DFT results

Compound  System  Functional  d(Nb–Br) for the bond broken by the reaction [Å]  Mayer bond order (MBO) of the Nb–Br bond cleaved during the reaction  Si···Si separation for the bond broken by the reaction [Å]  Mayer bond order of the Si-Si bond cleaved in the reaction  r(Nb–Si) for the bond made in the reaction [Å]  Mayer bond order (MBO) of the Nb–Si bond created during the reaction
product complex (PC) for the silylation NbBr5(g) + Si2Cl6(g) → Nb(SiCl3)Br4(g) + SiBrCl3(g)  singlet  ωB97X-D3(BJ)  4.02  0.05  4.88  0.00  2.56  0.91